Nd-doped zinc-blende GaN (25% of cations replaced), fully relaxed, single Ga36Nd12N48 SQS / r²SCAN+rVV10 / mean qB(Ga) 1.60 e / mean qB(Nd) 1.85 e / mean qB(N) -1.66 e
zinc blende GaN co-doped with 12.5% Ca and 12.5% Ge on the cation sites, fully relaxed, single Ga36Ca6Ge6N48 SQS / r²SCAN+rVV10 / mean qB(Ga) 1.64 e / mean qB(Ge) 2.03 e / mean qB(Ca) 1.44 e / mean qB(N) -1.66 e
cubic rocksalt (B1) GaN with magnesium and germanium substituting 4.17% and 4.17% of the cations, respectively, fully relaxed, single Ga44Mg2Ge2N48 SQS / r²SCAN+rVV10 / mean qB(Ga) 1.76 e / mean qB(Ge) 2.13 e / mean qB(Mg) 1.72 e / mean qB(N) -1.77 e
cubic rocksalt (B1) GaN with zinc and tungsten substituting 12.5% and 4.17% of the cations, respectively, fully relaxed, single Ga40Zn6W2N48 SQS / r²SCAN+rVV10 / mean qB(Ga) 1.75 e / mean qB(Zn) 1.22 e / mean qB(W) 2.61 e / mean qB(N) -1.72 e
layered hexagonal phase of GaN containing magnesium at 6.25% and tungsten at 2.08% of the cation sites, constrained to stay flat, fully relaxed, single Ga44Mg3WN48 SQS / r²SCAN+rVV10 / mean qB(Ga) 1.70 e / mean qB(Mg) 1.71 e / mean qB(W) 2.53 e / mean qB(N) -1.72 e
layered hexagonal (held flat) GaN with Be on 12.5% of the cation sites and Ge on 12.5% of the cation sites, stress-free, one quasi-random Ga36Be6Ge6N48 cell / r²SCAN+rVV10 / mean qB(Ga) 1.70 e / mean qB(Ge) 2.11 e / mean qB(Be) 1.74 e / mean qB(N) -1.75 e